{"formula": "orthorhombic NiSe2", "xc": "r2SCAN meta-GGA", "ΔH_f [eV atom⁻¹]": -0.3, "expt.": "NiSe2 (Pa-3): formation enthalpy = -115.5 kJ/mol (298.15 K, direct reaction calorimetry)"}
{"formula": "MnGe3I8", "sg": "R-3m", "xc": "r²SCAN+U+rVV10", "m* of holes parallel to the (001) plane [m₀]": 1.4, "hole effective mass along c [m₀]": 3.0}